Computed values

crystal  case  functional  remark  thermodynamic charge-state transition energy (0/-2) measured from the valence band top of amorphous Si$_{3}$N$_{4}$ [eV]
substitutional Sb at a Si dangling-bond site back-bonded to three N atoms near the SiO$_{2}$/Si$_{3}$N$_{4}$ interface  6.8 Å deep in a-Si$_{3}$N$_{4}$, measured from interface 1  TASK  one site in one model; the defect moves or rebonds away from this site; the same calculation in HSE06 missed its lab check  2.37